Simulation summary

Within r2SCAN, a Ga atom (bonded to 4 O at 1.83 to 1.87 Å) (the 2nd highest in coupling of 3 such) in amorphous Ga-Zn oxide (Ga:Zn = 2:1) (defect-free, quenched sample 6) (remark: such values missed their lab check; a learned potential made the glass) is found to have a ⁷¹Ga quadrupole coupling C_Q (eQV_zz/h) of -11.4 MHz and an EFG asymmetry parameter η of 0.64.
A Ga atom (bonded to 5 O; 3.68 Å from the defect) at an O vacancy holding one H (charge -1; as H on metal; the missing O was bonded to 1 In and 2 Ga; nearest metals Ga at 1.7 Å, In at 1.9 Å, Ga at 2.1 Å, Ga at 3.1 Å and Ga at 3.6 Å) in amorphous In-Ga oxide (In:Ga = 1:5) was studied in HSE06 on r2SCAN geometries (remark: such values missed their lab check; a learned potential made the glass; metals trap two of the electrons, and in HSE06 such forms are almost never as stable as charge +1), where its ⁷¹Ga quadrupole coupling C_Q (eQV_zz/h) equals -12.6 MHz.
A Ga atom (bonded to 5 O; to 4 O without the defect; 2.50 Å from the defect) at interstitial H (charge -1; as a hydroxyl; nearest metals Ga at 2.5 Å, In at 2.5 Å, In at 2.9 Å, In at 2.9 Å and Ga at 2.9 Å) in a-In-Ga-O (cation ratio In:Ga = 2:1) was studied in LAK on r2SCAN geometries (remark: such values missed their lab check; a learned potential made the glass; metals trap two of the electrons, and in HSE06 such forms are almost never as stable as charge +1; includes a lasting rearrangement of the glass), where its ⁷¹Ga quadrupole coupling C_Q (eQV_zz/h) equals 11.1 MHz.
A Ga atom (bonded to 4 O; 4.00 Å from the defect) at an O vacancy holding two H (charge 0; as two H on metals; the missing O was bonded to 3 Ga; nearest metals Ga at 1.8 Å, Ga at 1.9 Å, Ga at 2.0 Å, Ga at 2.8 Å and Ga at 3.2 Å) in amorphous form of Ga$_2$O$_3$ was studied in LAK on r2SCAN geometries (remark: such values missed their lab check; a learned potential made the glass), where its ⁷¹Ga quadrupole coupling C_Q (eQV_zz/h) equals 13.7 MHz.